Calculated properties

low-density amorphous InGaZnO₄ (4.75 g/cm³), In atom (with a share of the trapped electrons; neighbours O at 2.13, 2.14, 2.18 and 2.19 Å; nearest metal Ga at 2.66 Å; 2.27 Å from the defect) at an O vacancy holding one H (charge -1; as H on metal; the missing O was bonded to 1 In and 2 Ga; nearest metals Ga at 1.6 Å, Ga at 1.8 Å, In at 2.3 Å, Zn at 3.2 Å and Zn at 3.2 Å) by DFT (r2SCAN) (remark: such values missed their lab check, which had only other elements; a learned potential made the glass; metals trap two of the electrons, and in HSE06 such forms are almost never as stable as charge +1) → indium-115 quadrupolar coupling C_Q 237 MHz, ηQ 0.18